Calculated properties

Formula; Space group; System; Method; Remark; Result
gallium(III) phosphide; -; tellurium-on-phosphorus substitution next to a magnesium-on-gallium substitution, charge 0, atom: Te with 3 Ga at 2.61 Å and 1 Mg at 2.72 Å, part of the defect; r2SCAN; -; QTAIM atomic charge of Te in the ground state -0.67 e
zinc-blende CdTe; F-43m; vacancy of Te next to interstitial H, charge -1; r2SCAN; the vacancy's electrons may be shared out unevenly; "average net Bader charge of 4 tellurium atoms at a distance of 5.2 Å from the defect centre -0.61 e; average net Bader charge of 2 cadmium atoms at a distance of 6.2 Å from the defect centre 0.58 e"